Simulation summary

crystal, space group, system, method, remark, result
reaction NiCp2(g) + 4 SiH3Cl(g) → NiSi2(s) + 2 CpH(g) + 2 SiCl2(g) + 5 H2(g), -, -, CCSD(T) with measured sublimation enthalpies and rev-vdW-DF2's formation energy of the solid, -, ΔH_rxn(298 K) 1.20 eV
a Si dangling bond (backed by three Si) near the interface of HfO2/SiO2 on Si(001), -, "0.7 Å into the Si from interface 4, the lower (001) face of Si against SiO2", HISS, one site in one model; the same calculation in HSE06 failed its lab check, "ε(+1/0) − E_VBM, Si 0.00 eV; ε(0/-1) − E_VBM, Si 1.11 eV"
amorphous InGaZnO₄, -, "Ga atom (neighbours O at 1.79, 1.86 and 1.93 Å; H at 1.63 Å; nearest metal Ga at 3.28 Å; 1.63 Å from the defect) at an O vacancy holding one H (charge 0; as H on metal; the missing O was bonded to 2 Ga and 1 Zn; nearest metals Zn at 1.8 Å, Ga at 1.9 Å, Ga at 1.9 Å, Zn at 3.2 Å and In at 3.3 Å)", LAK on r2SCAN geometries, a learned potential made the glass; it may ionize in a larger cell; this form is never the stable one in HSE06, s-orbital spin population in the atom's PAW sphere 0.004 electrons; p-electron spin moment of the atom within its PAW sphere 0.008 electrons; spin-up minus spin-down d occupation in the atom's PAW sphere 0.004 electrons
"Cu (111), bare", -, "reaction [C6H4N3]* + Hf(NMe2)4 → NMe2* + [C6H4N3]Hf(NMe2)3* (Hf(NMe2)4 = tetrakis(dimethylamido)hafnium) at a full inhibitor layer of benzotriazole (bound by benzotriazole → C6H4N3* + ½ H2; 4.7 per nm²), less one molecule per cell,, 10 Pa gas pressure, 1.48 nm² cell", transition-state theory on r2SCAN+rVV10, not checked against measurements; an unconfirmed saddle; with estimated vibrations, log10 of the prefactor of the reaction from the adsorbed state in s⁻¹ at 250 °C 9.9; log10 of the forward rate constant from the adsorbed state (s⁻¹) at 250 °C -11.8
Sn_i in amorphous AlN, -, "charge q = +4, EF − E_VBM = Eg/2, mean of the per-cell minimum-energy sites", HSE06 on r2SCAN geometries, not checked against measurements; a learned potential made the glass, E_sol (ref. free Sn atom) 1.14 eV
PtSi, Pnma, "free-standing 0.72 nm thick (010) film, 4 atomic layers", RPBE on rescaled r2SCAN geometries, -, "g(EF), electronic density of states per atom at the Fermi level 0.430 states/(eV atom)"
the reaction Rh(acac)(cod)* → Rh(acac)* + cod* on Rh(111) precovered with 2.5 CH3 per nm², -, "1.57 nm² cell, acac: acetylacetonate, cod: 1,5-cyclooctadiene", harmonic transition-state theory on rev-vdW-DF2, "this method missed its lab check on clean surfaces' barriers; the search may have missed a lower arrangement of the layer; DFT didn't follow the whole path; may be too fast, as any rise to the separated fragments isn't counted", "base-10 logarithm of the reaction probability per incident gas molecule at 300 °C, if not blocked by the layer 0.0"
bare W(110), -, "bis(ethylbenzene)molybdenum adsorbed on a full inhibitor layer of pyridine (bound by pyridine → C5H4N* + ½ H2; 4.7 per nm²), 1.48 nm² cell", rev-vdW-DF2//r2SCAN+rVV10, not checked against measurements; a structure isn't fully relaxed, ΔE_ads for the molecularly adsorbed state (negative = stable) -0.65 eV
the aqueous cleavage of the In-As bond of InCl2(H2O)-AsH2 (a cluster model of InAs) by HCl, -, "3 further explicit waters, etchant at 1 mol/L, its parts already together, a path on which the metal first binds the new group", B3LYP-D4/C-PCM, "this method missed its lab check; the metal has fewer neighbors than in many solids, so may react far more easily than its film; the metal may hold too few waters; ωB97M-V's barriers on metals are below measured ones", Gibbs free energy at 25 °C of the upper point relative to the lower point (points taken from the ωB97M-V barrier) 45.5 kJ/mol
amorphous In-Ga oxide (In:Ga = 2:1), -, "O atom (neighbours Ga at 1.90 Å (which has 5 O), In at 2.03 Å (4 O), In at 2.04 Å (5 O)), defect-free, quenched sample 1", LAK ΔSCF on r2SCAN geometries, not checked against measurements; a learned potential made the glass, O 1s XPS binding energy shift vs. the mean over O atoms in the defect-free film -0.06 eV
atomic oxygen adsorbed as a layer on Al/Ni-terminated NiAl(110), -, simulation cell of 0.94 nm² in the surface plane, RPBE//rev-vdW-DF2, not checked against measurements; the surface itself rearranges, "integral formation energy per adsorbate at 10.7 nm⁻², referred to gaseous O₂ -2.95 eV; integral formation energy per adsorbate at 12.8 nm⁻², referred to gaseous O₂ -2.87 eV; integral formation energy per adsorbate at 13.8 nm⁻², referred to gaseous O₂ -2.78 eV"
gas-phase DEA reaction SiF₂(SH) + e⁻ → SiF(SH) + F⁻, -, -, B2GP-PLYP-D3(BJ)//ωB97X-D3(BJ), not checked against measurements, thermochemical threshold at 0 K 1.28 eV